## trigonal RaAs₂O₆ (space group P3̄1m, trigonal)
PET-MAD-S 1.6 (machine-learned potential) results
GH: 54.90 GPa
E_Hill: 140.6 GPa
C11: 225.8 GPa
C12: 80.49 GPa
C13: 60.97 GPa
C33: 137.3 GPa

## tetragonal La₄BiS₇ (space group P4̄m2, tetragonal), under 2 GPa pressure
r²SCAN+SOC results
density of states within about 0.4 eV of the Fermi energy: 0.217 states/eV per atom

## orthorhombic CuAgGa₂Se₄ (space group Aem2, orthorhombic)
PET-OMAD-S (machine-learned potential) results
isotropic aggregate VS: 1.932 km/s
θD from elastic constants: 227.1 K

## tetragonal MgCd₂Hg₂Se₅ (space group I4̄m2, tetragonal)
PET-OMAD-S (machine-learned potential) results
remark: without LO-TO splitting
highest optical phonon frequency at Γ: 286 cm-1

## orthorhombic BaZn₂Si (space group Cmcm, orthorhombic)
r2SCAN results
formation energy from the elements: -0.3 eV per atom

## cubic YGaH₆ (space group Fm3̄m, cubic)
PBEsol results
polycrystalline Poisson's ratio ν (Hill average): 0.319
polycrystalline longitudinal sound velocity: 5.393 km/s
isotropic aggregate VS: 2.783 km/s
θD from elastic constants: 383.8 K

## quaternary Heusler CrFeCoGe (space group F4̄3m, cubic)
MACE-MPA-0 (machine-learned potential) results
volume: 12 A^3/atom

## orthorhombic ScAgHfSe₄ (space group Imma, orthorhombic)
PET-MAD-S 1.6 (machine-learned potential) results
formation energy from the elements: -1.4 eV per atom

## hexagonal Mo₃InC₂ (space group P6₃/mmc, hexagonal)
PET-OMat-S (machine-learned potential) results
lowest zone-centre optic mode frequency (negative when imaginary): 43.26 cm-1

## tetragonal Pu₂SOF₂ (space group P4̄m2, tetragonal), P4̄m2-type order, 100% pairs of dissimilar atoms
PBEsol results
lattice parameter a: 4.118 Å
c-axis length: 5.890 Å
mass density: 9.547 g/cm³
⟨dNN⟩: 2.500 Å

## La2Ir4Si4ON (space group P4/mmm)
vdW-DF-cx results
density of states within about 0.4 eV of the Fermi energy: 0.349 states/eV per atom

## trigonal CsKGe₂P₂ (space group P3m1, trigonal)
LDA results
theoretical smallest valence-to-conduction band gap at the same k-point: 0.591 eV

## tetragonal Ga₃BP₄ (space group I4̄2m, tetragonal), I4̄2m-type ordering
GFN1-xTB (tight binding) results
polycrystalline longitudinal sound velocity: 6.261 km/s
isotropic aggregate VS: 3.561 km/s
θD from elastic constants: 436.9 K

## orthorhombic LiNi₅ (space group Cmmm, orthorhombic)
MS0 results
density of states within about 0.2 eV of the Fermi energy: 0.735 states/eV per atom
spin polarisation in the vicinity of the Fermi level: -56.40 %
largest atomic spin magnetic moment: 0.725 μB

## chalcopyrite ZnGeP₂ (space group I4̄2d, tetragonal), (110)-plane biaxial strain: -0.5%
PBEsol results
mh* (harmonic average over directions): 0.199 m0
strain-induced change in total energy: 0.603 meV atom⁻¹
⟨σ∥⟩ (tension positive): -0.912 GPa
measured: unstrained ZnGeP2 (chalcopyrite, I-42d): hole mass 0.5 m_e

## tetragonal CdZr₂Mo (space group P4/mmm, tetragonal)
r2SCAN results
formation energy from the elements: -0.1 eV per atom